First-principles data

rVV10 predicts that Xe (P63/mmc) (remark: without LO-TO splitting) has a top zone-centre optical mode of 55 1/cm.
PET-OMat-S (machine-learned potential) predicts that ZrCu₂Sn (#194) (remark: without LO-TO splitting) has a top zone-centre optical mode of 204 1/cm.
MACE-MPA-0 (machine-learned potential) gives Ca₂ScPd₄Ge₃ (#115) (remark: without LO-TO splitting) a top zone-centre optical mode of 206 1/cm.
MACE-MPA-0 (machine-learned potential) predicts that HfRu₄Zn₂Ge (#123) (remark: without LO-TO splitting) has a top zone-centre optical mode of 228 1/cm.
hybrid DFT (HSE06) predicts that Li₄PtO₄ (#87) (remark: doubtful: it relaxed to a cell whose proportions differ from the given one's by over 8%; without LO-TO splitting) has a top zone-centre optical mode of 710 1/cm.
SevenNet-l3i5 (machine-learned potential) gives Sc3Au2Zn (P4/mmm) (remark: without LO-TO splitting) a top zone-centre optical mode of 214 1/cm.
PET-OMat-S (machine-learned potential) gives PbCoS2 (P4/nmm) (remark: without LO-TO splitting) a top zone-centre optical mode of 320 1/cm.
DFT (r2SCAN) gives Ni₂In₃Bi (#42) (remark: without LO-TO splitting) a top zone-centre optical mode of 180 1/cm.
SevenNet-0 (machine-learned potential) gives ordered In₀.₅Ga₀.₅AlO₃ (#8) (remark: doubtful: it relaxed to a cell whose proportions differ from the given one's by over 8%; without LO-TO splitting) a top zone-centre optical mode of 785 1/cm.
MACE-MPA-0 (machine-learned potential) gives FePd8Cu2 (C2/m) (remark: without LO-TO splitting) a top zone-centre optical mode of 196 1/cm.
DFT (PBEsol) gives RuCo₃Ni₂ (#38) (remark: without LO-TO splitting) a top zone-centre optical mode of 298 1/cm.
SevenNet-0 (machine-learned potential) predicts that YCu₂O₄ (#88) (remark: without LO-TO splitting) has a top zone-centre optical mode of 591 1/cm.
PET-OMAD-S (machine-learned potential) gives B2Al5P7 (R3m) (remark: without LO-TO splitting) a top zone-centre optical mode of 701 1/cm.
DFT (PBEsol) predicts that ordered Ga₀.₂Al₀.₈P₀.₂As₀.₈ (#160) (remark: without LO-TO splitting) has a top zone-centre optical mode of 432 1/cm.
DFT (PBEsol) predicts that Pt₂TiTeSe₅ (#8) (remark: without LO-TO splitting) has a top zone-centre optical mode of 325 1/cm.
MACE-MPA-0 (machine-learned potential) gives Nb3TaMo4 (P4/mmm) (remark: without LO-TO splitting) a top zone-centre optical mode of 249 1/cm.
PET-OMat-S (machine-learned potential) gives Rh₇Au (#225) (remark: without LO-TO splitting) a top zone-centre optical mode of 223 1/cm.
MACE-MPA-0 (machine-learned potential) gives IrCu₆ (#12) (remark: without LO-TO splitting) a top zone-centre optical mode of 218 1/cm.
DFT (PBEsol) predicts that K₅AuO₂Se (#123) (remark: without LO-TO splitting) has a top zone-centre optical mode of 607 1/cm.
PET-OMAD-S (machine-learned potential) gives Zn₂SnTe₄ (#121) (remark: without LO-TO splitting) a top zone-centre optical mode of 184 1/cm.
PET-OMat-S (machine-learned potential) gives Li3BiO4 (I-42m) (remark: without LO-TO splitting) a top zone-centre optical mode of 575 1/cm.
DFT (PBEsol) predicts that Au2CdSiSe4 (I-42m) (remark: without LO-TO splitting) has a top zone-centre optical mode of 377 1/cm.
DFT (r2SCAN) predicts that MnFePt₄Ga₂ (#123) (remark: without LO-TO splitting) has a top zone-centre optical mode of 252 1/cm.
PET-OMat-S (machine-learned potential) gives NdCu₂GeP (#107) (remark: without LO-TO splitting) a top zone-centre optical mode of 285 1/cm.
DFT (PBEsol) predicts that Au₂CuSn (#225) (remark: without LO-TO splitting) has a top zone-centre optical mode of 128 1/cm.
PET-OMat-S (machine-learned potential) gives Ge7Si4C3 (R3m) (remark: without LO-TO splitting) a top zone-centre optical mode of 734 1/cm.
DFT (PBEsol) predicts that BaLaPt (#129) (remark: without LO-TO splitting) has a top zone-centre optical mode of 130 1/cm.
DFT (PBEsol) predicts that NpIr2Si2 (P4/nmm) (+2.25% uniaxial strain along [001], other dimensions held) (remark: not the ground state; without LO-TO splitting) has a top zone-centre optical mode of 433 1/cm.
DFT (PBEsol) gives MgZr₃Ir₂NiZn₂ (#38) (remark: without LO-TO splitting) a top zone-centre optical mode of 305 1/cm.
DFT (PBEsol) gives ordered Hf₀.₂₅Zr₀.₇₅S₁.₅Se₀.₅ (#166) (remark: without LO-TO splitting) a top zone-centre optical mode of 322 1/cm.
DFT (r2SCAN) gives ScPt₂Ga (#123) (remark: without LO-TO splitting) a top zone-centre optical mode of 301 1/cm.
PET-OMat-S (machine-learned potential) gives Mn₂V₃AlS₈ (#166) (remark: without LO-TO splitting) a top zone-centre optical mode of 360 1/cm.